Task: estimate the r²SCAN+rVV10 result for an O atom (bonded to C and Si; O-C 1.41 Å, O-Si 1.68 Å) of intact adsorbed Si(OEt)4 on amorphous HfO$_{2}$ bearing 6.7 OH groups per square nanometer (0.84 nm⁻² coverage) (remark: one small patch, and a learned potential made the glass; a bond of the surface opens).
Answer: z − z(top heavy atom of the adsorbate-free surface) 1.2 angstrom

Q: What does r²SCAN+rVV10 give for a Cl atom (bonded to Ta; Cl-Ta 2.25 Å) of intact adsorbed TaCl5 on amorphous SiO$_{2}$ with a surface Si-CH$_{3}$ density of 4.1 nm⁻² (0.69 nm⁻² coverage) (remark: one small patch, and a learned potential made the glass)?
A: The z − z(top heavy atom of the adsorbate-free surface) is 3.6 angstrom.

Q: What does r²SCAN+rVV10 give for a C atom (bonded to N and 2 C, and to Mo of the surface; C-N 1.40 Å, C-C 1.41 to 1.45 Å, C-surface Mo 2.19 Å) of intact adsorbed benzotriazole on adsorbate-free Mo(110) (0.89 nm⁻² coverage)?
A: The z − z(top heavy atom of the adsorbate-free surface) is 2.1 angstrom.

Task: estimate the r²SCAN+rVV10 result for a Xe atom (no bond to the surface) of reacted XeF2 (split into Xe (with no bond to the surface) and 2 × F (on Si)) on hydrogen-passivated Si(100)-2×1 surface with a single H on every dimer atom (0.85 nm⁻² coverage) (remark: other products may be lower).
Answer: z − z(top heavy atom of the adsorbate-free surface) 3.4 angstrom

Task: estimate the r²SCAN+rVV10 result for an F atom (bonded to W, and to Al of the surface; F-W 2.22 Å, F-surface Al 1.75 Å) of intact adsorbed WF6 on Al$_{2}$O$_{3}$(0001) (α phase, clean surface) (0.73 nm⁻² coverage) (remark: partly dissociated, with a bond stretched by over 18%; at best metastable, as a reacted form is lower; a bond of the surface opens).
Answer: z − z(top heavy atom of the adsorbate-free surface) 2.3 angstrom

Task: estimate the r²SCAN+rVV10 result for an O atom (bonded to C; O-C 1.17 Å; one of 2 alike) of intact adsorbed tricarbonyl(1,3-cyclohexadiene)ruthenium on adsorbate-free Cu(111) (1.14 nm⁻² coverage) (remark: at best metastable, as a reacted form is lower).
Answer: z − z(top heavy atom of the adsorbate-free surface) 2.5 angstrom

Task: estimate the r²SCAN+rVV10 result for an O atom (in C4CoO4; bonded to C; O-C 1.15 Å; one of 6 alike) of reacted Co2(CO)8 (split into 2 × C4CoO4 (on Co and Si)) on (111)-oriented CoSi$_{2}$ with a bare surface ending in the atomic planes Si, Co, Si (0.91 nm⁻² coverage) (remark: other products may be lower).
Answer: z − z(top heavy atom of the adsorbate-free surface) 2.8 angstrom